First-principles data

Compound; Space group; System; Method; Energy relative to the unstrained cell [meV/atom]; Uniaxial stress, positive in tension [GPa]
TiSiN2O; Cc; +1% uniaxial strain along [001], other dimensions held; PBEsol; 0.769; 1.810